Calculated properties

formula	symmetry	system	theory	remark	hole effective mass mh* harmonically averaged over directions [mₑ]
MgSiO3 post-perovskite	Cmcm	+1.2% uniaxial strain along [100]	hybrid DFT (HSE06)	doubtful	1.158